We ran PBE0-D3(BJ)//ωB97X-D3(BJ) on the gas-phase dissociative ionization e⁻ + i-C3F7CN → CF3CF(CF2)CN⁺ + F + 2 e⁻ (parent molecule: heptafluoroisobutyronitrile) and found that its thermochemical threshold Eth(0 K) is 14.36 eV.

When a Cl atom (bonded to 3 Mo of the surface) of reacted AlCl3 (split into AlCl2 (on O) and Cl (on Mo)) on 0.5 ML O(3-fold hollow)/Mo(110)-(2×1) (adsorption density 0.89 nm⁻²) is calculated with r2SCAN+rVV10 (remark: other products may be lower), the shortest adsorbate–surface Cl–Mo distance is 2.47 Å, the distance from Cl to the farthest surface Mo atom bonded to it is 2.64 Å and the vertical offset Δz from the highest non-H atom of the pre-adsorption surface is 0.8 Å.

When a surface Mg atom (bonded to 4 O, and to F and C of the adsorbate; 0.1 Å above the adsorbate-free surface's top heavy atom) beside reacted CF2 (split into CO (with O from the slab, on Mg) and 2 × F (on Mg)) on clean MgO(100) surface (adsorption density 0.71 nm⁻²) is calculated with HSE06 ΔSCF on r2SCAN+rVV10 geometries (remark: its lab check passed, but had no case like this; its calibration, in a metal, may not carry over; other products may be lower), the Mg 2p3/2 core-level binding energy (CLBE, from the surface's pre-adsorption vacuum level, aligned to one measured peak) is 54.20 eV.

We ran HSE06 ΔSCF on r2SCAN+rVV10 geometries on a C atom (in CH3; bonded to 3 H, and to Si of the surface) of reacted InMe3 (split into C2H6ClIn (with Cl from the slab, with no bond to the surface) and CH3 (on Si)) on Si(100)-(2×1), with one Cl on each dimer atom (coverage 0.85 per nm²) (remark: not checked against measurements; other products may be lower) and found that its C 1s XPS chemical shift vs. gas-phase In(CH3)3 (C bonded to 3 H and In) is 0.09 eV.

When a Zn atom (bonded to 4 O; 3.57 Å from the defect) at interstitial H (charge +1; as a hydroxyl; nearest metals In at 2.6 Å, In at 2.7 Å, Zn at 3.0 Å, Zn at 3.6 Å and Zn at 3.8 Å) in amorphous InGaZnO4 of low density (4.75 g/cm³) is calculated with r2SCAN (remark: such values missed their lab check; a learned potential made the glass), the ⁶⁷Zn quadrupole coupling constant (C_Q) is 26.8 MHz and the asymmetry parameter η of the electric field gradient tensor is 0.66.

We ran B3LYP-D4/C-PCM on the first transition state in the aqueous cleavage of the Si-Cl bond of Si(OSiH3)3-Cl (a cluster model of SiO2 with leftover Cl) by acid hydrolysis with H3O⁺ (3 further explicit waters, etchant at 1 mol/L, associative path; at this point: Si-O forms) and found that its d(Si–Cl) for the bond to the leaving group is 2.169 Å, its magnitude of the unstable-mode frequency is 127 cm^-1, its Si···O distance for the bond being formed is 2.280 Å and its ∠(forming bond, bond to LG) is 178 degrees.

We ran HSE06 on r2SCAN geometries on a Zn atom (bonded to 5 O at 1.92 to 2.25 Å) in amorphous oxide with a metal composition of In:Ga:Zn = 4:2:3 (melt-quench model no. 6, without defects) (remark: such values missed their lab check; a learned potential made the glass) and found that its ⁶⁷Zn quadrupole coupling constant (C_Q) is -17.5 MHz.

We ran r2SCAN on an added W atom in a-Ru₇₀Ta₃₀ (largest-void insertion with ionic relaxation, mean of the per-site values) (remark: this method missed its lab check; a learned potential made the glass; some hops end in hardly any well; single hops understate the barrier to diffusion) and found that its smallest single-jump activation barrier is 2.00 eV.